WC run on orthorhombic MoAs2 (molybdenum diarsenide) (Cmc21), (110)-oriented surface, 9.3 Å film finished: electron work function = 4.87 eV
r2SCAN run on Ta5W4Ru, (110)-oriented slab, about 9 Å thick, with Ni for the outermost Ru finished: electron work function = 4.80 eV
PBEsol run on tetragonal PtNi2 (I41/amd), (001)-oriented surface, 16.5 Å film finished: electron work function = 5.41 eV
MS1 run on Mg4GaSn, (101) film, about 11 Å thick ({111} on the underlying cubic axes), with Al for the outermost Mg finished: electron work function = 3.96 eV
HSE06 run on Mn3Fe, (0001)-oriented slab, about 12 Å thick ({0001} on the underlying hexagonal axes), with Sn for the outermost Fe finished: electron work function = 4.35 eV
PBEsol run on NiBi3 (Pnma), (010) surface, 10.2 Å film finished: electron work function = 4.15 eV
HSE06 run on orthorhombic Ti3Ir2CuGaAl2 (Amm2), (010)-oriented surface, 6.2 Å film finished: electron work function = 4.61 eV
HSE06 run on monoclinic PtNiZn3 (C2/c), (001)-oriented surface, 4.3 Å film finished: electron work function = 4.50 eV
BEEF-vdW run on rhombohedral SrCu (R-3m), (11-20)-oriented surface, 4.3 Å film finished: electron work function = 2.91 eV
SG4 run on PdCu4Zn5, (110)-oriented slab, about 8 Å thick, with Cd for the outermost Zn finished: electron work function = 4.26 eV
PBEsol run on HfZr3NbN5 (I4mm), (110) surface, 9.0 Å film finished: electron work function = 2.42 eV
HSE06 run on tetragonal Ti2Rh (I4/mmm), (110)-oriented surface, 8.6 Å film finished: electron work function = 4.28 eV
r2SCAN run on orthorhombic LaPdSn2 (Cmcm), (001)-oriented surface, 9.3 Å film finished: electron work function = 4.04 eV
r2SCAN-L run on monoclinic CoNiInSb (P21), (100)-oriented surface, 19.4 Å film finished: electron work function = 4.37 eV
PBEsol run on rhombohedral Sc4Ag2ZnGa (R-3m), (11-20)-oriented surface, 4.7 Å film finished: electron work function = 3.76 eV
PBEsol run on BaIr4In6 (I-42m), (001) surface, 9.9 Å film finished: electron work function = 4.06 eV